Relaxed structures from a DFT study of a 6-layer stack of MoS2 in AbA CaC BcB CaC AbA BcB stacking; sites lettered from the bottom, anions in capitals

They can include metastable forms, forms that only their symmetry keeps from distorting, and reference structures, such as a clean host or a free molecule. Many lattices were held, and may come from another functional.

A free-standing sheet (6 Mo and 12 S atoms), relaxed in r2SCAN+rVV10:
18
Lattice="2.7463 -1.5856 0 2.7463 1.5856 0 0 0 49" pbc="T T F"
S 0 0 7.405
Mo 1.831 0 8.963
S 0 0 10.522
S 3.662 0 13.625
Mo 0 0 15.184
S 3.662 0 16.742
S 1.831 0 19.837
Mo 3.662 0 21.395
S 1.831 0 22.953
S 3.662 0 26.046
Mo 0 0 27.604
S 3.662 0 29.163
S 0 0 32.258
Mo 1.831 0 33.816
S 0 0 35.375
S 1.831 0 38.479
Mo 3.662 0 40.037
S 1.831 0 41.596

A free-standing sheet (6 Mo and 12 S atoms), relaxed in rev-vdW-DF2:
18
Lattice="2.7394 -1.5816 0 2.7394 1.5816 0 0 0 49" pbc="T T F"
S 0 0 7.531
Mo 1.826 0 9.102
S 0 0 10.674
S 3.653 0 13.69
Mo 0 0 15.262
S 3.653 0 16.833
S 1.826 0 19.849
Mo 3.653 0 21.421
S 1.826 0 22.993
S 3.653 0 26.008
Mo 0 0 27.579
S 3.653 0 29.152
S 0 0 32.166
Mo 1.826 0 33.737
S 0 0 35.31
S 1.826 0 38.326
Mo 3.653 0 39.898
S 1.826 0 41.469

A free-standing sheet (6 Mo and 12 S atoms), relaxed in optB86b-vdW:
18
Lattice="2.7376 -1.5805 0 2.7376 1.5805 0 0 0 49" pbc="T T F"
S 0 0 7.475
Mo 1.825 0 9.047
S 0 0 10.619
S 3.65 0 13.657
Mo 0 0 15.23
S 3.65 0 16.801
S 1.825 0 19.837
Mo 3.65 0 21.41
S 1.825 0 22.982
S 3.65 0 26.018
Mo 0 0 27.59
S 3.65 0 29.163
S 0 0 32.199
Mo 1.825 0 33.77
S 0 0 35.343
S 1.825 0 38.381
Mo 3.65 0 39.953
S 1.825 0 41.525

A free-standing sheet (6 Mo and 12 S atoms), relaxed in LDA:
18
Lattice="2.7023 -1.5602 0 2.7023 1.5602 0 0 0 49" pbc="T T F"
S 0 0 7.919
Mo 1.802 0 9.476
S 0 0 11.034
S 3.603 0 13.923
Mo 0 0 15.483
S 3.603 0 17.04
S 1.802 0 19.936
Mo 3.603 0 21.494
S 1.802 0 23.053
S 3.603 0 25.949
Mo 0 0 27.506
S 3.603 0 29.066
S 0 0 31.96
Mo 1.802 0 33.517
S 0 0 35.076
S 1.802 0 37.965
Mo 3.603 0 39.523
S 1.802 0 41.08
